Calculated properties

Within DFT (r2SCAN), Ba<sub>2</sub>CrO<sub>4</sub> (barium chromium oxide) (space group I4/mmm) is found to have a wavenumber of the lowest-lying optical phonon at the Brillouin zone centre (negative if imaginary) of 102.4 1/cm.

Within DFT (PBEsol), the W-Ru compound WRu<sub>2</sub> (space group P-1) is found to have a wavenumber of the lowest-lying optical phonon at the Brillouin zone centre (negative if imaginary) of 26.54 1/cm.

Within DFT (PBEsol), MgCdCu (space group P4/nmm) is found to have a wavenumber of the lowest-lying optical phonon at the Brillouin zone centre (negative if imaginary) of 65.78 1/cm.

HfPb<sub>2</sub>GeO<sub>8</sub> (space group Imm2) was studied in DFT (PBEsol), where its wavenumber of the lowest-lying optical phonon at the Brillouin zone centre (negative if imaginary) equals 42.01 1/cm, its average lattice thermal conductivity at 300 K equals 7.931 W/m-K and its mean κ<sub>lat</sub> of the monoisotopic crystal at T = 300 K equals 7.960 W/m-K.

HfSnGe2O8 (space group I-4) was studied in PET-MAD-S 1.6 (machine-learned potential), where its wavenumber of the lowest-lying optical phonon at the Brillouin zone centre (negative if imaginary) equals 125.1 1/cm, its average lattice thermal conductivity at 300 K equals 6.072 W/m-K, its 300 K lattice thermal conductivity (LTC) transverse to the c axis equals 7.318 W/m-K, its phonon thermal conductivity along the c-axis at 300 K equals 3.581 W/m-K and its mean κ<sub>lat</sub> of the monoisotopic crystal at T = 300 K equals 6.136 W/m-K.

the Ca-Au-Ag compound CaAuAg<sub>3</sub> (space group I4mm) was studied in PET-OMat-S (machine-learned potential), where its wavenumber of the lowest-lying optical phonon at the Brillouin zone centre (negative if imaginary) equals 65.76 1/cm.

Within MACE-MPA-0 (machine-learned potential), Ca<sub>2</sub>CdO<sub>3</sub> (calcium cadmium oxide) (space group Immm) is found to have a wavenumber of the lowest-lying optical phonon at the Brillouin zone centre (negative if imaginary) of 114.6 1/cm.

Within DFT (PBEsol), In<sub>2</sub>Al<sub>2</sub>N<sub>3</sub>Sb (space group Cm) is found to have a wavenumber of the lowest-lying optical phonon at the Brillouin zone centre (negative if imaginary) of 47.57 1/cm.

vanadium diboride (space group R-3m) was studied in PET-OMat-S (machine-learned potential), where its wavenumber of the lowest-lying optical phonon at the Brillouin zone centre (negative if imaginary) equals 280.5 1/cm.

Within DFT (r2SCAN), Sn<sub>2</sub>Ge<sub>3</sub>S<sub>2</sub>Te<sub>3</sub> (space group Cm) is found to have a wavenumber of the lowest-lying optical phonon at the Brillouin zone centre (negative if imaginary) of 33.95 1/cm.

Within MACE-MPA-0 (machine-learned potential), RbSiH<sub>2</sub> (space group C2) is found to have a wavenumber of the lowest-lying optical phonon at the Brillouin zone centre (negative if imaginary) of 56.43 1/cm.

B<sub>3</sub>PAsSb (space group P3m1) (at 2 GPa) was studied in DFT (r2SCAN), where its wavenumber of the lowest-lying optical phonon at the Brillouin zone centre (negative if imaginary) equals 107.5 1/cm, its average lattice thermal conductivity at 300 K equals 200.7 W/m-K, its 300 K lattice thermal conductivity (LTC) transverse to the c axis equals 245.9 W/m-K, its phonon thermal conductivity along the c-axis at 300 K equals 110.4 W/m-K and its mean κ<sub>lat</sub> of the monoisotopic crystal at T = 300 K equals 235.5 W/m-K.

K<sub>3</sub>TaSe<sub>3</sub>S (space group Cm) was studied in DFT (r2SCAN), where its wavenumber of the lowest-lying optical phonon at the Brillouin zone centre (negative if imaginary) equals 46.55 1/cm.

Within PET-OMat-S (machine-learned potential), MgHg<sub>2</sub>Se<sub>2</sub>Te (space group Imm2) is found to have a wavenumber of the lowest-lying optical phonon at the Brillouin zone centre (negative if imaginary) of 21.85 1/cm.

Sn2Cl3Br (space group Cmcm) was studied in rVV10, where its wavenumber of the lowest-lying optical phonon at the Brillouin zone centre (negative if imaginary) equals 10.79 1/cm.

Within PET-OMAD-S+D3(BJ) (machine-learned potential), HfSe2Cl2 (space group P-1) is found to have a wavenumber of the lowest-lying optical phonon at the Brillouin zone centre (negative if imaginary) of 71.95 1/cm.

Ti2W5 (space group R-3m) was studied in EAM (force field), where its wavenumber of the lowest-lying optical phonon at the Brillouin zone centre (negative if imaginary) equals 119.3 1/cm.

Within rVV10, Sn<sub>4</sub>ZrS<sub>4</sub>Se<sub>6</sub> (space group P3m1) is found to have a wavenumber of the lowest-lying optical phonon at the Brillouin zone centre (negative if imaginary) of 13.42 1/cm.

Within PET-OMat-S (machine-learned potential), Au2InGaO4 (space group Pmma) is found to have a wavenumber of the lowest-lying optical phonon at the Brillouin zone centre (negative if imaginary) of 40.09 1/cm, an average lattice thermal conductivity at 300 K of 9.504 W/m-K and a mean κ<sub>lat</sub> of the monoisotopic crystal at T = 300 K of 9.520 W/m-K.

the Sc-Pt-Zn compound ScPtZn (space group I4mm) was studied in DFT (PBEsol), where its wavenumber of the lowest-lying optical phonon at the Brillouin zone centre (negative if imaginary) equals 119.2 1/cm.

Within rev-vdW-DF2, the Hf-Au-Al compound HfAuAl (space group P-6m2) is found to have a wavenumber of the lowest-lying optical phonon at the Brillouin zone centre (negative if imaginary) of 82.13 1/cm.

In<sub>2</sub>AlN<sub>3</sub> (indium aluminum nitride) (space group P3m1) (at 15 GPa) was studied in DFT (r2SCAN), where its wavenumber of the lowest-lying optical phonon at the Brillouin zone centre (negative if imaginary) equals 59.87 1/cm, its average lattice thermal conductivity at 300 K equals 66.51 W/m-K, its 300 K lattice thermal conductivity (LTC) transverse to the c axis equals 76.70 W/m-K, its phonon thermal conductivity along the c-axis at 300 K equals 46.15 W/m-K and its mean κ<sub>lat</sub> of the monoisotopic crystal at T = 300 K equals 66.92 W/m-K.

MnGa2S4 (space group I-4) (+1.5% biaxial strain in the (001) plane) was studied in SevenNet-0 (machine-learned potential), where its wavenumber of the lowest-lying optical phonon at the Brillouin zone centre (negative if imaginary) equals 92.82 1/cm.

Within hybrid DFT (HSE06), BiZn4CsAs2 (space group #123) (at 0.5 GPa) is found to have a wavenumber of the lowest-lying optical phonon at the Brillouin zone centre (negative if imaginary) of -40.29 1/cm.

Within PET-OMAD-S+D3(BJ) (machine-learned potential), BSeCl (space group Amm2) (+2% uniaxial strain along [010]) (remark: doubtful: it relaxed to a cell whose proportions differ from the given one's by over 8%) is found to have a wavenumber of the lowest-lying optical phonon at the Brillouin zone centre (negative if imaginary) of 62.98 1/cm.

NbPb2CGe2 (space group I-4m2) was studied in DFT (PBEsol), where its wavenumber of the lowest-lying optical phonon at the Brillouin zone centre (negative if imaginary) equals -53.68 1/cm.

Within DFT (PBEsol), the Hf-Cu compound HfCu<sub>2</sub> (space group P6/mmm) (+1.5% biaxial strain in the (0001) plane) is found to have a wavenumber of the lowest-lying optical phonon at the Brillouin zone centre (negative if imaginary) of 115.9 1/cm.

Within PET-OMat-S (machine-learned potential), rubidium hexachloroplumbate(IV) (space group P-3m1) (on the lattice of Cs2PbCl6) is found to have a wavenumber of the lowest-lying optical phonon at the Brillouin zone centre (negative if imaginary) of -30.79 1/cm.

the Y-Au-Cu compound Y<sub>3</sub>AuCu<sub>2</sub> (space group P4/mmm) was studied in PET-MAD-S 1.6 (machine-learned potential), where its wavenumber of the lowest-lying optical phonon at the Brillouin zone centre (negative if imaginary) equals 52.68 1/cm.

the Pt-Ag-Ga compound Pt<sub>2</sub>AgGa<sub>2</sub> (space group P-3m1) (on the lattice of Pt2ZnGa2) was studied in DFT (r2SCAN), where its wavenumber of the lowest-lying optical phonon at the Brillouin zone centre (negative if imaginary) equals 83.34 1/cm.

the Mn-Cu-Zn compound MnCuZn<sub>6</sub> (space group P4/mmm) (+1% biaxial strain in the (001) plane) was studied in hybrid DFT (HSE06), where its wavenumber of the lowest-lying optical phonon at the Brillouin zone centre (negative if imaginary) equals 62.59 1/cm.

AuMnO<sub>2</sub> (gold manganese oxide) (space group C2/m) (on the lattice of AgMnO2) was studied in DFT (r2SCAN), where its wavenumber of the lowest-lying optical phonon at the Brillouin zone centre (negative if imaginary) equals 99.55 1/cm.